Q: What does PBEsol give for a (10-11) film of Au3SnBi3 (about 14 Å thick (on the ordered crystal's own axes))?
A: The electron work function is 4.07 eV.

Task: estimate the MS1 result for YScPd2Ga2(10-10) in P-3m1 (11.4 Å thick film).
Answer: electron work function 4.39 eV

Task: estimate the vdW-DF-C09 result for the (101) surface of AuAg2S2 in I4/mmm (3.6 Å film).
Answer: electron work function 5.82 eV

Q: What does PBEsol give for VRh3(0001) in P63/mmc (6.4 Å thick film)?
A: The electron work function is 5.12 eV.

Q: What does LDA give for Sn5As4P(110) in I4/mmm (11.3 Å thick film)?
A: The electron work function is 4.77 eV.

Task: estimate the BEEF-vdW result for Nb5TiC6(010) in C2/m (14.1 Å thick film).
Answer: electron work function 4.01 eV

Q: What does BEEF-vdW give for the (100) surface of Ba3Al2Ge2 in Immm (10.8 Å film)?
A: The electron work function is 3.13 eV.

Q: What does HSE06 give for V3Ru5(100) in Pbam (7.8 Å thick film)?
A: The electron work function is 4.14 eV.

Q: What does r²SCAN give for V3B2(100) in P4/mbm (5.7 Å thick film)?
A: The electron work function is 4.07 eV.

Q: What does r²SCAN give for a substitutional lead impurity at the indium site (PbIn) (4-fold site) in a sheet of ZnIn2S4 (1-in-8 replacement) (remark: doubtful)?
A: The electron work function is 5.87 eV.

Task: estimate the LDA result for ZrCoSi(001) in Pnma (7.0 Å thick film).
Answer: electron work function 3.72 eV

Task: estimate the HSE12s result for a thin film exposing the (101) face of Nb2Pt (~12 Å thick, outermost Nb replaced by V).
Answer: electron work function 4.14 eV

Task: estimate the r²SCAN result for V2RhC(11-20) in R3m (5.7 Å thick film).
Answer: electron work function 4.13 eV

Task: estimate the PBEsol result for the (100) surface of YbMgGe in Pnma (10.8 Å film).
Answer: electron work function 2.37 eV

Q: What does LDA give for the (001) surface of Ti2Cr2C3 in C2/m (14.4 Å film) (remark: doubtful: the result may owe much to the strain of another method's geometry)?
A: The electron work function is 3.79 eV.

Task: estimate the HSE06 result for a thin film exposing the (100) face of AuIn8Bi2 (around 8 Å in thickness, indices relative to the ordered structure's axes).
Answer: electron work function 3.72 eV